Calculated properties

adsorbate-free Cu(111) surface, ordered monolayer of the carboxylic acid C13H10O2 (R-COOH → RCOO* + ½ H2, R = biphenyl-4-yl), surface density 5.21 molecules per nm², 2 in each cell; r²SCAN+rVV10 on rev-vdW-DF2 geometries (remark: this kind of calculation missed its lab check; such changes were mostly too negative); work-function modification Δϕ due to the coating -1.87 eV
clean TiN(100) surface, ordered monolayer of the phosphonic acid C10H6F17O3P (R-PO(OH)2 → RPO3H* + ½ H2, R = 1H,1H,2H,2H-perfluorodecyl), surface density 3.74 molecules per nm², 2 in each cell; r²SCAN+rVV10 on rev-vdW-DF2 geometries (remark: this kind of calculation missed its lab check; such changes were mostly too negative); work-function modification Δϕ due to the coating 1.81 eV
pristine anatase TiO2(101), ordered monolayer of the amine C4H11N (R-NH2 → RNH2*, R = butyl), surface density 3.45 molecules per nm², 2 in each cell; r²SCAN+rVV10 on rev-vdW-DF2 geometries (remark: this kind of calculation missed its lab check; such changes were mostly too negative); coating-induced vacuum level shift without band bending -2.20 eV
bare wurtzite ZnO(10-10), ordered monolayer of the thiol C4H10S (R-SH → RS* + H*, R = butyl, H* on a surface anion), surface density 3.98 molecules per nm², 2 in each cell; optB88-vdW on rev-vdW-DF2 geometries (remark: this kind of calculation missed its lab check; such changes were mostly too negative); coating-induced vacuum level shift without band bending -0.69 eV
adsorbate-free Ni(111) surface, ordered monolayer of the thiol C4H10S (R-SH → RS* + ½ H2, R = butyl), surface density 3.85 molecules per nm², 1 in each cell; rev-vdW-DF2 (remark: this kind of calculation missed its lab check; such changes were mostly too negative); work-function modification Δϕ due to the coating -1.91 eV
clean alpha-Al2O3 (0001), ordered monolayer of the sulfonic acid C4H10O3S (R-SO3H → RSO3* + H*, R = butyl, H* on a surface anion), surface density 3.41 molecules per nm², 2 in each cell; BEEF-vdW on rev-vdW-DF2 geometries (remark: this kind of calculation missed its lab check; such changes were mostly too negative); coating-induced vacuum level shift without band bending 0.04 eV
(001) face of bare monoclinic WO3, ordered monolayer of the alcohol C12H26O (R-OH → RO* + H*, R = dodecyl, H* on a surface anion), surface density 3.69 molecules per nm², 2 in each cell; optB88-vdW on rev-vdW-DF2 geometries (remark: this kind of calculation missed its lab check; such changes were mostly too negative; protons moved, so the layer isn't quite the equation's product); coating-induced vacuum level shift without band bending -2.00 eV
(-111) face of bare monoclinic ZrO2, ordered monolayer of the amine C8H19N (R-NH2 → RNH2*, R = octyl), surface density 2.25 molecules per nm², 1 in each cell; rev-vdW-DF2 (remark: this kind of calculation missed its lab check; such changes were mostly too negative); coating-induced vacuum level shift without band bending -1.59 eV
clean Cu2O(111) surface, ordered monolayer of the amine C18H39N (R-NH2 → RNH2*, R = octadecyl), surface density 4.84 molecules per nm², 3 in each cell; rev-vdW-DF2 (remark: this kind of calculation missed its lab check; such changes were mostly too negative; a non-stoichiometric surface may be more stable; not every molecule is bonded to the surface; includes a rearrangement of the surface); coating-induced vacuum level shift without band bending -2.55 eV
(-111) face of bare monoclinic HfO2, ordered monolayer of the thiol C8H18S (R-SH → RS* + H*, R = octyl, H* on a surface anion), surface density 4.58 molecules per nm², 2 in each cell; r²SCAN+rVV10 on rev-vdW-DF2 geometries (remark: this kind of calculation missed its lab check; such changes were mostly too negative; protons moved, so the layer isn't quite the equation's product); coating-induced vacuum level shift without band bending -0.68 eV
adsorbate-free Co(0001) surface, ordered monolayer of the alkyne C10H18 (R-C≡CH → RCC* + ½ H2, R = octyl), surface density 5.44 molecules per nm², 2 in each cell; r²SCAN+rVV10 on rev-vdW-DF2 geometries (remark: this kind of calculation missed its lab check; such changes were mostly too negative); work-function modification Δϕ due to the coating -1.50 eV
(100)-oriented germanium (2x1 reconstruction, each dimer atom passivated by one hydrogen atom), ordered monolayer of the alkene C4H8 (Ge-H* + R-CH=CH2 → Ge-CH2CH2R*, R = ethyl), surface density 3.13 molecules per nm², 1 in each cell; optB88-vdW on rev-vdW-DF2 geometries (remark: this kind of calculation missed its lab check; such changes were mostly too negative); coating-induced vacuum level shift without band bending -0.66 eV
adsorbate-free Pt(111) surface, ordered monolayer of the thiol C8H18S (R-SH → RS* + ½ H2, R = octyl), surface density 4.28 molecules per nm², 2 in each cell; BEEF-vdW on rev-vdW-DF2 geometries (remark: this kind of calculation missed its lab check; such changes were mostly too negative); work-function modification Δϕ due to the coating -2.06 eV
adsorbate-free W(110) surface, ordered monolayer of the alkyne C6H10 (R-C≡CH → RCC* + ½ H2, R = butyl), surface density 4.72 molecules per nm², 1 in each cell; optB88-vdW on rev-vdW-DF2 geometries (remark: this kind of calculation missed its lab check; such changes were mostly too negative; noisy by about 0.05 eV); work-function modification Δϕ due to the coating -1.09 eV
β-Si3N4(0001) with 6.0 OH and 6.0 NH per nm², ordered monolayer of the silanetriol C18H40O3Si (O-H* + R-Si(OH)3 → O-Si(OH)2R* + H2O, R = octadecyl), 2 molecules per nm², 1 per cell; r²SCAN+rVV10 on rev-vdW-DF2 geometries (remark: this kind of calculation missed its lab check; such changes were mostly too negative; the silanes aren't cross-linked); coating-induced vacuum level shift without band bending -1.41 eV
adsorbate-free Mo(110) surface, ordered monolayer of the phosphonic acid C12H27O3P (R-PO(OH)2 → RPO3H* + ½ H2, R = dodecyl), surface density 3.58 molecules per nm², 1 in each cell; rev-vdW-DF2 (remark: this kind of calculation missed its lab check; such changes were mostly too negative); work-function modification Δϕ due to the coating -1.73 eV